Computed values

clean TiN(100) vs. amorphous Si3N4 (4.3 NH2/nm², 4.3 NH/nm²), initial uptake of tricarbonyl(trimethylenemethane)ruthenium after the inhibitor methanethiol (100 Pa; a layer with a one-molecule gap in each cell wherever it stays), precursor partial pressure 10 Pa by transition-state theory on optB88-vdW//r2SCAN+rVV10 (no better than guessing on published processes) (remark: r2SCAN+rVV10 missed its lab check on sticking probabilities; first steps on ideal surfaces, not a film's selectivity; one patch of a glass that a learned potential made; the limits are for a further step that takes 1 s or no time; the slab has a lower form; this approach missed its lab check on selectivity; uptake on TiN(100) is rough) => lower bound of log10 of the TiN(100)-to-Si3N4 uptake-rate ratio at 150 °C -15.4, lower bound of log10 of the TiN(100)-to-Si3N4 uptake-rate ratio at 250 °C -12.8, lower bound of log10 of the TiN(100)-to-Si3N4 uptake-rate ratio at 350 °C -11.0, upper bound of the log10 uptake-rate ratio of TiN(100) to Si3N4 at 150 °C -10.5, upper bound of the log10 uptake-rate ratio of TiN(100) to Si3N4 at 250 °C -7.5, upper bound of the log10 uptake-rate ratio of TiN(100) to Si3N4 at 350 °C -6.6
Al3Ta (I4/mmm, #139), (101) surface plane, outer planes as cut: Al/Ta/Al/Al at depths of 0.0/0.9/1.8/2.6 Å, axes: 3.8 × 3.8 × 8.6 Å by r2SCAN+rVV10//rev-vdW-DF2 (remark: not checked against measurements) => E_surf (at mid-range chemical potentials) 2.8 J m⁻²
beta-Ga2O3 (C2/m, #12), nitrogen dopant on an oxygen site, 3-coordinate O site, mean O–Ga bond length 1.87 Å, spin-only moments 1 μB (charge 0) and 0 μB (charge -1), charge -1 in a higher-lying local minimum by DD-r2SCAN (remark: such values missed their lab check) => vertical transition energy for radiative electron capture, initial charge state 0 0.53 eV, E_opt (vertical), electron photoionization to the conduction band from charge -1 2.84 eV
ferroelectric LiNbO3, arsenic interstitial by r2SCAN with HSE06 band edges (remark: a lower state may be missing; the guest may have taken a host atom's site; a further charge may be stable) => highest stable charge state 5 e
gas-phase reaction GeF4 + H2S → GeF3(SH) + HF by PBE0-D3(BJ) (remark: not checked against measurements) => 298 K reaction enthalpy -5.8 kJ/mol, reaction entropy at 298 K and 1 bar 16 J/(mol K)
e + LaBr2(NH2) → Br + LaBr(NH2)+ + 2e (dissociative ionization, gas phase) by ωB97M-V//ωB97X-D3(BJ) (remark: not checked against measurements) => minimum energy thermochemically required for the reaction at 0 K 10.08 eV
H-covered Si(001)-2×1, with its top two layers of Ge, reaction H* + H* → H2(g) (recombinative desorption; both atoms leave one Ge atom) with both atoms from the first of two neighbouring top atoms that aren't dimerised (GeH-H and GeH-H), periodic surface cell, 2.36 nm² by rev-vdW-DF2//r2SCAN+rVV10 (remark: r2SCAN+rVV10 missed its lab check on barriers) => activation energy Ea 1.51 eV, energy barrier of the reverse surface reaction, from adsorbed products 0.71 eV
amorphous ternary oxide containing gallium and zinc in a mole ratio of 1 to 1, O atom (neighbours Ga at 1.90 Å (which has 4 O), Ga at 1.91 Å (3 O), Zn at 2.05 Å (4 O), Zn at 2.30 Å (5 O); 2.41 Å from the defect) at an O vacancy (charge +1; the missing O was bonded to 2 Ga and 1 Zn; nearest metals Ga at 1.6 Å, Ga at 1.8 Å, Zn at 2.5 Å, Ga at 3.0 Å and Zn at 3.3 Å) by DFT (r2SCAN) (remark: not checked against measurements; a learned potential made the glass; this form is never the stable one in HSE06) => ¹⁷O Fermi contact term -74.9 MHz, principal value of A(¹⁷O) with the smallest magnitude -65.0 MHz, oxygen-17 principal hyperfine parameter A of intermediate magnitude -65.2 MHz, largest-magnitude ¹⁷O A-tensor principal component -94.3 MHz
first intermediate in the aqueous cleavage of the Si-Si bond of SiH3-SiH3 (a cluster model of silicon) by F⁻ with NH4⁺, 3 further explicit waters, etchant at 1 mol/L, its parts already together, associative path; at this point: adduct by B3LYP-D4/C-PCM => interatomic distance r(Si-Si) for the bond to the departing group 2.347 Å, length of the new Si-F bond 1.960 Å, bond angle between the newly attached and departing groups 90 degrees
HfO2-covered GaN(0001), O atom (bonded to 2 Hf at 1.95 to 2.05 Å with an angle of 103°; 1.8 Å into the amorphous HfO2 from the interface at the N face (000-1) of GaN) in a stack by r2SCAN ΔSCF on HSE06 geometries (remark: atoms' shifts narrowly missed their lab check; one small model of the interface) => O 1s core-electron binding energy shift (ΔCEBE), with the a-HfO2 interior average set to zero -0.70 eV
OCHNCHO on Cu(111) by rev-vdW-DF2 => minimum adsorbate–surface O–Cu distance 2.10 Å, minimum adsorbate–surface N–Cu distance 1.99 Å, d_O–C of the adsorbed species 1.24 Å, d_C–H of the adsorbed species 1.11 Å, d_C–N of the adsorbed species 1.35 Å
an intermediate of the gas-phase oxidative addition CuI + H2 → CuH2I, singlet, with both the old and the new bonds by ωB97X-D3(BJ) => entropy change from the isolated reactants at 298 K and 1 bar -103.4 J/(mol K), Σq_Hirshfeld (atoms of reactant 1) -0.08 e